Q: What does RPBE//r2SCAN+rVV10 give for the etch step (*O)SiF3 + HF(g) + H2O(g) → *OH + H2O(g) + SiF4(g) (HF breaking the last Si-O back bond, with H2O as the proton's relay; once the site has reacted with 2 HF) on amorphous SiO2 with 4.1 OH per nm² (at a site where one Si atom starts bonded to F at 1.56, F at 1.57, F at 1.57, O at 1.60 Å, 1.45 nm² cell) (remark: r2SCAN+rVV10 missed its lab check on barriers; a higher saddle may lie on the way; a lower path may exist; one patch of a glass that a learned potential made; one site of one small amorphous model; the saddle covers only a later part of the step; the saddle covers only part of the step; the surface is metastable, as it has a lower form)?
A: The activation energy from the adsorbed state is 0.83 eV, the transition state energy with respect to the separated reactants is 0.39 eV, the backward barrier from the adsorbed product state is 0.68 eV and the effective barrier including desorption, defined as the largest rise from any state to a later state is 0.83 eV.

Q: What does RPBE//r2SCAN+rVV10 give for the etch step (*O)(*Si)(*SiF)SiF + HF(g) → (*O)(*SiF)SiF2 + *SiH (HF breaking the Si-Si back bond; O inserted in one of its back bonds) on dimerized Si(100)-(2×1) with one terminal Si-F bond per dimer atom (1.18 nm² cell) (remark: r2SCAN+rVV10 missed its lab check on barriers)?
A: The activation energy from the adsorbed state is 1.48 eV, the TS energy relative to isolated reactants is 1.46 eV and the reverse activation energy is 2.39 eV.